Crystal, Space group, System, Functional, Remark, Result
orthorhombic SrMg₂Zr₂O₇, "Imm2, No. 44", -, rigid-ion Morse (force field), doubtful, mean atomic volume 12.8 Å^3/atom
In4BiSb3S4, P1, -, r2SCAN+rVV10, -, harmonic mean of the directional hole effective masses 0.547 m_0; ΔH_mix relative to InSbS (C2/m) and InBiS (C2/m) -0.517 meV atom⁻¹
tetragonal Na₂CdSnS₄, "I4̄, No. 82", -, TASK, -, calculated band-gap energy 3.51 eV
α-zinc pyrovanadate, -, -1.5% [001] uniaxial strain, DFT-r2SCAN, -, softest optical mode frequency at q = 0 (negative if unstable) 71.16 1/cm; average high-frequency dielectric constant 4.155; long-wavelength index of refraction (isotropic average) 2.038